DFT results

Crystal & Symmetry & Case & Method & Longest N–neighbour distance in the first coordination sphere [Å] & Strain along the (001) plane normal [%] \\
\hline
monoclinic AlInNSb & Pm & (001)-plane biaxial strain: +0.8% & PBE+D3(BJ) & 1.938 & -0.765 \\